chalcopyrite CdSnSb₂, 121Sb Mössbauer spectrum by r2SCAN+rVV10 => isomer shift at Sb nuclei (InSb standard) -0.10 mm/s, Sb quadrupole interaction eQV_zz 10.81 mm/s, EFG tensor eigenvalue V_zz for Sb -24.7 ×10²¹ V/m², EFG asymmetry parameter η at the Sb site 0.68
Ca₂AgSb [P4/mmm, no. 123], 121Sb Mössbauer spectrum by r2SCAN+rVV10 => isomer shift at Sb nuclei (InSb standard) 0.81 mm/s, Sb quadrupole interaction eQV_zz 6.53 mm/s, EFG tensor eigenvalue V_zz for Sb -14.9 ×10²¹ V/m², EFG asymmetry parameter η at the Sb site 0.00
K2LiTlSb2 [Ibam], 121Sb Mössbauer spectrum by r2SCAN+rVV10 => isomer shift at Sb nuclei (InSb standard) 0.18 mm/s, Sb quadrupole interaction eQV_zz 12.64 mm/s, EFG tensor eigenvalue V_zz for Sb -28.8 ×10²¹ V/m², EFG asymmetry parameter η at the Sb site 0.21
AgSn₂Sb [R-3m, no. 166], 121Sb Mössbauer spectrum by r2SCAN+rVV10 => isomer shift at Sb nuclei (InSb standard) -1.36 mm/s, Sb quadrupole interaction eQV_zz -2.04 mm/s, EFG tensor eigenvalue V_zz for Sb 4.65 ×10²¹ V/m², EFG asymmetry parameter η at the Sb site 0.00
Cu4AgSb [F-43m], 121Sb Mössbauer spectrum by r²SCAN => isomer shift at Sb nuclei (InSb standard) -0.81 mm/s, Sb quadrupole interaction eQV_zz 0.00 mm/s
Nb₄AlSb₂ [I4/mcm, no. 140], 121Sb Mössbauer spectrum by r²SCAN => isomer shift at Sb nuclei (InSb standard) 1.59 mm/s, Sb quadrupole interaction eQV_zz -3.02 mm/s, EFG tensor eigenvalue V_zz for Sb 6.88 ×10²¹ V/m², EFG asymmetry parameter η at the Sb site 0.46
Hg₃Sb₂Br₂ [P-1, no. 2], 121Sb Mössbauer spectrum by r2SCAN+rVV10 => isomer shift at Sb nuclei (InSb standard) -2.27 mm/s, Sb quadrupole interaction eQV_zz 7.99 mm/s, EFG tensor eigenvalue V_zz for Sb -18.2 ×10²¹ V/m², EFG asymmetry parameter η at the Sb site 0.64
Ti6GaSb [Pm-3], 121Sb Mössbauer spectrum by r²SCAN => isomer shift at Sb nuclei (InSb standard) 2.85 mm/s, Sb quadrupole interaction eQV_zz 0.14 mm/s, EFG tensor eigenvalue V_zz for Sb -0.32 ×10²¹ V/m², EFG asymmetry parameter η at the Sb site 0.03
Ca₈Bi₅Sb [I-4, no. 82], 121Sb Mössbauer spectrum by r2SCAN+rVV10 => isomer shift at Sb nuclei (InSb standard) 1.18 mm/s, Sb quadrupole interaction eQV_zz -2.07 mm/s, EFG tensor eigenvalue V_zz for Sb 4.72 ×10²¹ V/m², EFG asymmetry parameter η at the Sb site 0.00
NiSbAs [Pmn2₁, no. 31], 121Sb Mössbauer spectrum by r²SCAN => isomer shift at Sb nuclei (InSb standard) -0.94 mm/s, Sb quadrupole interaction eQV_zz -3.53 mm/s, EFG tensor eigenvalue V_zz for Sb 8.06 ×10²¹ V/m², EFG asymmetry parameter η at the Sb site 0.65
HfNi₂ZnSb₂ [I-42d, no. 122], 121Sb Mössbauer spectrum by r²SCAN => isomer shift at Sb nuclei (InSb standard) 2.21 mm/s, Sb quadrupole interaction eQV_zz 5.87 mm/s, EFG tensor eigenvalue V_zz for Sb -13.4 ×10²¹ V/m², EFG asymmetry parameter η at the Sb site 0.83
MnSn2SbS5 [Cmc21], 121Sb Mössbauer spectrum by r2SCAN+rVV10 => isomer shift at Sb nuclei (InSb standard) -6.73 mm/s, Sb quadrupole interaction eQV_zz 1.97 mm/s, EFG tensor eigenvalue V_zz for Sb -4.49 ×10²¹ V/m², EFG asymmetry parameter η at the Sb site 0.43
Ca2YbSbO6 [Pc], 121Sb Mössbauer spectrum by r²SCAN => isomer shift at Sb nuclei (InSb standard) 8.17 mm/s, Sb quadrupole interaction eQV_zz 1.42 mm/s, EFG tensor eigenvalue V_zz for Sb -3.24 ×10²¹ V/m², EFG asymmetry parameter η at the Sb site 0.73
Sc₅GaSb₂ [I4/mcm, no. 140], 121Sb Mössbauer spectrum by r²SCAN => isomer shift at Sb nuclei (InSb standard) 1.83 mm/s, Sb quadrupole interaction eQV_zz 5.15 mm/s, EFG tensor eigenvalue V_zz for Sb 11.7 ×10²¹ V/m², EFG asymmetry parameter η at the Sb site 0.99
NiGaSb [F-43m, no. 216], 121Sb Mössbauer spectrum by r²SCAN => isomer shift at Sb nuclei (InSb standard) 0.37 mm/s, Sb quadrupole interaction eQV_zz 0.00 mm/s
Pt₃Bi₂Sb [Cmcm, no. 63], 121Sb Mössbauer spectrum by r²SCAN => isomer shift at Sb nuclei (InSb standard) -0.31 mm/s, Sb quadrupole interaction eQV_zz -0.32 mm/s
Rh₂NiSb [Pmmn, no. 59], 121Sb Mössbauer spectrum by r²SCAN => isomer shift at Sb nuclei (InSb standard) 3.38 mm/s, Sb quadrupole interaction eQV_zz -1.38 mm/s, EFG tensor eigenvalue V_zz for Sb 3.14 ×10²¹ V/m², EFG asymmetry parameter η at the Sb site 0.39
Sr2Ge2Sb [P4/mbm], 121Sb Mössbauer spectrum by r2SCAN+rVV10 => isomer shift at Sb nuclei (InSb standard) -2.19 mm/s, Sb quadrupole interaction eQV_zz 16.11 mm/s, EFG tensor eigenvalue V_zz for Sb -36.7 ×10²¹ V/m², EFG asymmetry parameter η at the Sb site 0.00
AuSbI₄ [C2/c, no. 15], 121Sb Mössbauer spectrum by r2SCAN+rVV10 => isomer shift at Sb nuclei (InSb standard) -8.34 mm/s, Sb quadrupole interaction eQV_zz -0.67 mm/s, EFG tensor eigenvalue V_zz for Sb 1.52 ×10²¹ V/m², EFG asymmetry parameter η at the Sb site 0.05
Mg4Rh7Sb6 [Im-3m], 121Sb Mössbauer spectrum by r²SCAN => isomer shift at Sb nuclei (InSb standard) 1.68 mm/s, Sb quadrupole interaction eQV_zz 0.92 mm/s, EFG tensor eigenvalue V_zz for Sb -2.10 ×10²¹ V/m², EFG asymmetry parameter η at the Sb site 0.00
BaSbP [P2₁/m, no. 11], 121Sb Mössbauer spectrum by r2SCAN+rVV10 => isomer shift at Sb nuclei (InSb standard) -1.29 mm/s, Sb quadrupole interaction eQV_zz 16.84 mm/s, EFG tensor eigenvalue V_zz for Sb -38.4 ×10²¹ V/m², EFG asymmetry parameter η at the Sb site 0.05
AcSnSbO₆ [P-31c, no. 163], 121Sb Mössbauer spectrum by r²SCAN => isomer shift at Sb nuclei (InSb standard) 8.05 mm/s, Sb quadrupole interaction eQV_zz -1.09 mm/s, EFG tensor eigenvalue V_zz for Sb 2.49 ×10²¹ V/m², EFG asymmetry parameter η at the Sb site 0.00
Yb₂ScSbO₆ [P2₁/c, no. 14], 121Sb Mössbauer spectrum by r²SCAN => isomer shift at Sb nuclei (InSb standard) 5.07 mm/s, Sb quadrupole interaction eQV_zz 0.79 mm/s, EFG tensor eigenvalue V_zz for Sb -1.80 ×10²¹ V/m², EFG asymmetry parameter η at the Sb site 0.73
SrPd2Sb [Pna21], 121Sb Mössbauer spectrum by r²SCAN => isomer shift at Sb nuclei (InSb standard) 1.82 mm/s, Sb quadrupole interaction eQV_zz -6.20 mm/s, EFG tensor eigenvalue V_zz for Sb 14.1 ×10²¹ V/m², EFG asymmetry parameter η at the Sb site 0.42
MnCoNiSb [F-43m, no. 216], 121Sb Mössbauer spectrum by r²SCAN => isomer shift at Sb nuclei (InSb standard) 3.04 mm/s, Sb quadrupole interaction eQV_zz 0.00 mm/s
Y3Sb2As [I4/mmm], 121Sb Mössbauer spectrum by r2SCAN+rVV10 => isomer shift at Sb nuclei (InSb standard) 1.43 mm/s, Sb quadrupole interaction eQV_zz -0.46 mm/s, EFG tensor eigenvalue V_zz for Sb 1.05 ×10²¹ V/m², EFG asymmetry parameter η at the Sb site 0.00
Pd₈ZnSb₂ [C2/m, no. 12], 121Sb Mössbauer spectrum by r²SCAN => isomer shift at Sb nuclei (InSb standard) 1.56 mm/s, Sb quadrupole interaction eQV_zz -2.89 mm/s, EFG tensor eigenvalue V_zz for Sb 6.60 ×10²¹ V/m², EFG asymmetry parameter η at the Sb site 0.36
NaSbSeS [R3m, no. 160], 121Sb Mössbauer spectrum by r²SCAN => isomer shift at Sb nuclei (InSb standard) -8.80 mm/s, Sb quadrupole interaction eQV_zz -0.43 mm/s, EFG tensor eigenvalue V_zz for Sb 0.99 ×10²¹ V/m², EFG asymmetry parameter η at the Sb site 0.00
Rb₃Sb₂OCl₁₀ [I4/mmm, no. 139], 121Sb Mössbauer spectrum by r2SCAN+rVV10 => isomer shift at Sb nuclei (InSb standard) 0.64 mm/s, Sb quadrupole interaction eQV_zz 2.05 mm/s, EFG tensor eigenvalue V_zz for Sb -4.67 ×10²¹ V/m², EFG asymmetry parameter η at the Sb site 0.00
La₅SbSe₄ [I4/mmm, no. 139], 121Sb Mössbauer spectrum by r2SCAN+rVV10 => isomer shift at Sb nuclei (InSb standard) 1.03 mm/s, Sb quadrupole interaction eQV_zz -1.34 mm/s, EFG tensor eigenvalue V_zz for Sb 3.06 ×10²¹ V/m², EFG asymmetry parameter η at the Sb site 0.00
Ca2Sb [P4/nmm], 121Sb Mössbauer spectrum by r2SCAN+rVV10 => isomer shift at Sb nuclei (InSb standard) 1.55 mm/s, Sb quadrupole interaction eQV_zz -0.65 mm/s, EFG tensor eigenvalue V_zz for Sb 1.49 ×10²¹ V/m², EFG asymmetry parameter η at the Sb site 0.00
Ba₂BiSb₂ [P4/mbm, no. 127], 121Sb Mössbauer spectrum by r2SCAN+rVV10 => isomer shift at Sb nuclei (InSb standard) -0.81 mm/s, Sb quadrupole interaction eQV_zz 16.44 mm/s, EFG tensor eigenvalue V_zz for Sb -37.5 ×10²¹ V/m², EFG asymmetry parameter η at the Sb site 0.45